With harmonic transition-state theory on r2SCAN+rVV10//rev-vdW-DF2, we obtain for the reaction Al(EtCp)Cl2* → Al(EtCp)Cl* + Cl* on Al/Ru-terminated RuAl(110) (remark: the same calculation in rev-vdW-DF2 missed its lab check on barriers; the slab's lower magnetic state isn't used) a log10 of the reactive sticking probability at 300 °C of 0.0.